- VPd2Au (P4/mmm, #123), uniaxially strained by +1.5% along [100]: DFT (r2SCAN) lowest ω_opt(Γ) (< 0 if imaginary) 71.17 cm-1
- TiSe2 (P42/mnm): hybrid DFT (HSE06) lowest ω_opt(Γ) (< 0 if imaginary) -68.07 cm-1
- Cs2Sr2BiAs (P4mm, #99): DFT (r2SCAN) lowest ω_opt(Γ) (< 0 if imaginary) 26.52 cm-1, Tr(κ_L)/3 at 300 K 0.625 W/(m·K), in-plane (⊥ c) lattice thermal conductivity at 300 K 0.735 W/(m·K), lattice thermal conductivity in the c direction at 300 K 0.406 W/(m·K), orientation-averaged phonon thermal conductivity at 300 K for isotopically pure material 0.626 W/(m·K)
- C3BrN (P21/m): r2SCAN+D3(BJ) (remark: doubtful: it relaxed to a cell whose proportions differ from the given one's by over 8%) lowest ω_opt(Γ) (< 0 if imaginary) 39.63 cm-1